ωB97X-D3(BJ) run on gas-phase activation of HCl by Rh(acac)(CO) to give the oxidative-addition product RhH(acac)Cl(CO), acac: acetylacetonate finished: q_Hirshfeld(Rh) in the first reactant = 0.26 e, Cl–H bond length (reacting bond, second reactant) = 1.28 Å, Mayer bond index for the Cl-H bond that reacts in the second reactant = 0.99, Hirshfeld (stockholder) charge of chlorine in the second reactant = -0.13 e
ωB97X-D3(BJ) run on gas-phase oxidative addition Rh(C2H4)2(acac) + H2O → RhH(C2H4)2(acac)(OH), acac: acetylacetonate finished: q_Hirshfeld(Rh) in the first reactant = 0.36 e, O–H bond length (reacting bond, second reactant) = 0.96 Å, Mayer bond index for the O-H bond that reacts in the second reactant = 1.00, Hirshfeld (stockholder) charge of oxygen in the second reactant = -0.33 e
ωB97X-D3(BJ) run on the gas-phase oxidative addition Rh(Me-amd)(CO)2 + SiH4 → RhH(Me-amd)(SiH3)(CO)2, Me-amd: N,N'-dimethylacetamidinate finished: q_Hirshfeld(Rh) in the first reactant = 0.22 e, Si–H bond length (reacting bond, second reactant) = 1.48 Å, Mayer bond index for the Si-H bond that reacts in the second reactant = 0.96, Hirshfeld (stockholder) charge of silicon in the second reactant = 0.29 e
ωB97X-D3(BJ) run on gas-phase oxidative addition Rh(C2H4)(acac) + HCl → RhH(C2H4)(acac)Cl, acac: acetylacetonate finished: q_Hirshfeld(Rh) in the first reactant = 0.33 e, Cl–H bond length (reacting bond, second reactant) = 1.28 Å, Mayer bond index for the Cl-H bond that reacts in the second reactant = 0.99, Hirshfeld (stockholder) charge of chlorine in the second reactant = -0.13 e
ωB97X-D3(BJ) run on the gas-phase oxidative addition Rh(CH2CHCH2)(CO) + SiH2Cl2 → RhH(CH2CHCH2)(SiHCl2)(CO) finished: q_Hirshfeld(Rh) in the first reactant = 0.19 e, Si–H bond length (reacting bond, second reactant) = 1.47 Å, Mayer bond index for the Si-H bond that reacts in the second reactant = 0.94, Hirshfeld (stockholder) charge of silicon in the second reactant = 0.35 e
ωB97X-D3(BJ) run on gas-phase oxidative addition Rh(C2H4)(acac) + SiH2Cl2 → RhH(SiHCl2)(C2H4)(acac), acac: acetylacetonate finished: q_Hirshfeld(Rh) in the first reactant = 0.33 e, Si–H bond length (reacting bond, second reactant) = 1.47 Å, Mayer bond index for the Si-H bond that reacts in the second reactant = 0.94, Hirshfeld (stockholder) charge of silicon in the second reactant = 0.35 e
ωB97X-D3(BJ) run on gas-phase oxidative addition Rh(C2H4)Cp + NH3 → RhH(C2H4)(NH2)Cp finished: q_Hirshfeld(Rh) in the first reactant = 0.31 e, N–H bond length (reacting bond, second reactant) = 1.01 Å, Mayer bond index for the N-H bond that reacts in the second reactant = 1.00, Hirshfeld (stockholder) charge of nitrogen in the second reactant = -0.33 e
ωB97X-D3(BJ) run on gas-phase oxidative addition Rh(C2H4)2(acac) + SiH4 → RhH(C2H4)2(SiH3)(acac), acac: acetylacetonate finished: q_Hirshfeld(Rh) in the first reactant = 0.36 e, Si–H bond length (reacting bond, second reactant) = 1.48 Å, Mayer bond index for the Si-H bond that reacts in the second reactant = 0.96, Hirshfeld (stockholder) charge of silicon in the second reactant = 0.29 e
ωB97X-D3(BJ) run on the gas-phase oxidative addition Rh(acac)(CO) + CH3OH → RhH(CH3O)(acac)(CO), acac: acetylacetonate finished: q_Hirshfeld(Rh) in the first reactant = 0.26 e, O–H bond length (reacting bond, second reactant) = 0.96 Å, Mayer bond index for the O-H bond that reacts in the second reactant = 0.98, Hirshfeld (stockholder) charge of oxygen in the second reactant = -0.26 e
ωB97X-D3(BJ) run on gas-phase conversion of Rh(acac) into RhH(acac)(CH₃) by oxidative addition of CH₄, acac: acetylacetonate (remark: a ground state's spin is unsure) finished: q_Hirshfeld(Rh) in the first reactant = 0.36 e
ωB97X-D3(BJ) run on gas-phase oxidative addition of H₂O to Rh(CH₂CHCH₂)(CO) to form RhH(CH₂CHCH₂)(OH)(CO) finished: q_Hirshfeld(Rh) in the first reactant = 0.19 e, O–H bond length (reacting bond, second reactant) = 0.96 Å, Mayer bond index for the O-H bond that reacts in the second reactant = 1.00, Hirshfeld (stockholder) charge of oxygen in the second reactant = -0.33 e
ωB97X-D3(BJ) run on gas-phase oxidative addition Rh(C2H4)(acac) + CH3CH2I → Rh(C2H4)(C2H5)(acac)I, acac: acetylacetonate finished: q_Hirshfeld(Rh) in the first reactant = 0.33 e, C–I bond length (reacting bond, second reactant) = 2.13 Å, Mayer bond index for the C-I bond that reacts in the second reactant = 1.03, q(C) (Hirshfeld, reacting atom of reactant 2) = -0.08 e